DFT results

We ran PBE on molybdenum tetraphosphide(001) (C2/c) (5.5 Å slab) and found that its surface energy is 1.01 J m-2.
When the (110) surface of Sc2InN3 (I4/mmm) (9.2 Å film) is calculated with PBEsol (remark: doubtful: it includes the strain energy of another functional's geometry), the surface energy is 1.15 J m-2.
When neutral antisite silicon on the selenium sublattice ($\mathrm{Si_{Se}}$) in a sheet of HgSiCSe (+1.5% in-plane biaxial strain, 36-atom supercell) is calculated with revPBE+D3(BJ), the N(E) within ~0.4 eV of E$_{F}$ is 0.289 states/eV per atom.
When Mg$_{3}$SSe$_{2}$ (P3m1) is calculated with LDA (remark: doubtful: it includes the strain energy of another functional's geometry), the E$_{form}$ is -1.35 eV atom⁻¹.
When CoAg(110) (P4/nmm) (3.9 Å slab) is calculated with PBEsol, the N(E) within ~0.2 eV of E$_{F}$ is 0.906 states/eV per atom, the spin polarization ratio near the Fermi energy is -71.06 % and the maximum local spin moment is 1.871 μB.
When a neutral missing cadmium atom ($\mathrm{v_{Cd}}$) (next to 1 S and 3 Te) in Cd$_{3}$S$_{2}$Te (P3m1) (biaxial ε$_{∥}$ = -3%, (0001) plane in the ordered lattice's basis, cell size 24 atoms) is calculated with LDA (remark: doubtful), the net spin magnetization integrated over the cell is 0.127 μB and the maximum local spin moment is 0.018 μB.
We ran revPBE on a neutral oxygen interstitial defect ($\mathrm{O_{i}}$) in ordered Sn$_{0.5}$Ge$_{0.5}$ (R$\bar{3}$m) (28-atom supercell) and found that its N(E) within ~0.4 eV of E$_{F}$ is 0.050 states/eV per atom.
When palladium at the cobalt position ($\mathrm{Pd_{Co}}$) in CoNiGe$_{2}$Si$_{2}$ (R3m) (1 out of 4) is calculated with PBEsol (remark: doubtful), the energy of substitution is 0.69 eV.
When Na$_{2}$BaCdSb$_{2}$ (Pmc2$_{1}$) is calculated with PBEsol, the E$_{form}$ is -0.62 eV atom⁻¹.
When tellurium at the antimony position ($\mathrm{Te_{Sb}}$) in Al$_{3}$PAsSb (Cm) (1 out of 6) is calculated with r2SCAN+D3(BJ) (remark: doubtful: it includes the strain energy of another functional's geometry), the energy of substitution is 0.25 eV.
We ran r2SCAN on yttrium hexaboride(111) (Pm$\bar{3}$m) (4.7 Å slab) and found that its ionisation energy is 4.55 eV.
When Li$_{4}$CaMgSi$_{2}$ (R3m) is calculated with r2SCAN+D4, the N(E) within ~0.2 eV of E$_{F}$ is 0.085 states/eV per atom.
When a neutral missing hafnium atom ($\mathrm{v_{Hf}}$) in MoSi2-type HfPd$_{2}$ (27-atom supercell at +2.4% (001) epitaxial strain) is calculated with PBEsol, the N(E) within ~0.4 eV of E$_{F}$ is 0.625 states/eV per atom.
When HfVO$_{4}$ (I$\bar{4}$m2) is calculated with PW91 (remark: doubtful), the N(E) within ~0.4 eV of E$_{F}$ is 0.448 states/eV per atom and the spin polarization ratio near the Fermi energy is 90.60 %.
When the (010) surface of GeSnO4 (Cmmm) (10.0 Å film) is calculated with PBEsol, the ionisation energy is 7.23 eV.
When neutral antisite germanium on the silicon sublattice ($\mathrm{Ge_{Si}}$) in Ge$_{2}$Si (C2/m) (36-atom supercell under +0.5% (001) biaxial strain ({311} of the parent cubic lattice)) is calculated with PBEsol, the mean radial displacement of the defect's first coordination shell (positive outward) is 0.038 Å and the maximum host-atom displacement is 0.043 Å.
We ran SevenNet-0 (machine-learned potential) on YScNb2O8 (P2) and found that its atomic volume is 12.7 A^3/atom.
When a 2D form of ordered MnSe$_{0.5}$Te$_{0.5}$ (P4mm) (1L nanosheet) is calculated with LDA (remark: doubtful: it includes the strain energy of another functional's geometry), the E$_{form}$ is 0.06 eV atom⁻¹.
We ran PBEsol on CdCoO$_{2}$ (R$\bar{3}$m) and found that its N(E) within ~0.2 eV of E$_{F}$ is 0.953 states/eV per atom, its ⟨v$_{F}$⟩ is 0.984 10⁵ m/s, its spin polarization ratio near the Fermi energy is -98.12 %, its Voigt–Reuss–Hill shear modulus is 35.76 GPa, its Young's modulus (Voigt–Reuss–Hill average) is 100.4 GPa and its C11 is 200.0 GPa.
When a neutral missing aluminum atom ($\mathrm{v_{Al}}$) (site 2 of 3) in ordered Ba$_{0.5}$Sr$_{0.5}$Al$_{4}$ (C2/m) (30-site supercell, all Δμ = 0 relative to the elemental phases) is calculated with PBE, the energy of formation is 1.20 eV.
We ran PBEsol on zirconium at the lanthanum position ($\mathrm{Zr_{La}}$) in LaAl$_{6}$ (P4/nbm) (1 out of 4) and found that its N(E) within ~0.4 eV of E$_{F}$ is 0.322 states/eV per atom.
When tantalum at the tungsten position ($\mathrm{Ta_{W}}$) in ordered W$_{0.5}$Mo$_{0.5}$N (Pmc2$_{1}$) (12.5% Ta-doped) is calculated with PBEsol, the lattice constant a is 2.840 Å, the lattice parameter b is 4.927 Å, the cell length c is 5.688 Å, the average distance from the impurity site to the 6 nearest atoms is 2.176 Å and the relative change in volume per atom is 0.261 %.
We ran HSE06@PBE on ordered Ga$_{0.25}$Al$_{0.75}$N(010) (Cm) (7.9 Å slab) and found that its electron affinity is 2.95 eV.
We ran HSE06@PBE on In$_{3}$Ga$_{2}$AlN$_{6}$ (P3m1) and found that its calculated largest gap near E$_{F}$ is 1.513 eV and its calculated highest occupied to lowest unoccupied eigenvalue gap is 1.513 eV.
We ran PET-OMat-S (machine-learned potential) on BaNi$_{2}$As$_{2}$ (C2/m) and found that its atomic volume is 20.4 A^3/atom.
We ran PBE+D3(BJ) on ordered GaP$_{0.875}$Sb$_{0.125}$ (Cm) and found that its atomic volume is 21.5 A^3/atom.
We ran rVV10 on H substituting for O (site 2 of 3) in MoO3-II (P21/m) (1 in 24) (remark: doubtful: the moment doesn't fit the electron count, so bands are partly filled on this k-mesh) and found that its net spin magnetization integrated over the cell is 0.556 μB and its maximum local spin moment is 0.064 μB.
When 4H-carborundum(10$\bar{1}$0) (H-terminated 5.3 Å slab) is calculated with PBE+D3(BJ), the electron affinity is 1.95 eV.
When a 2D form of Hg$_{2}$PBr (R3m) (3-layer-thick film) is calculated with LDA, the N(E) within ~0.2 eV of E$_{F}$ is 0.127 states/eV per atom.
We ran LDA on Cs$_{2}$CdS$_{2}$O$_{6}$ (R$\bar{3}$m) and found that its Voigt–Reuss–Hill shear modulus is 23.28 GPa, its Young's modulus (Voigt–Reuss–Hill average) is 60.30 GPa, its C11 is 113.4 GPa, its C12 is 52.16 GPa, its C13 is 28.72 GPa and its C33 is 48.45 GPa.
When WRuO$_{4}$ (P$\bar{4}$2$_{1}$m) is calculated with vdW-DF2, the N(E) within ~0.4 eV of E$_{F}$ is 0.270 states/eV per atom.
When calcium fluoride hydride(110) (F$\bar{4}$3m) (9.7 Å slab) is calculated with HSE06@PBE, the electron affinity is 0.79 eV.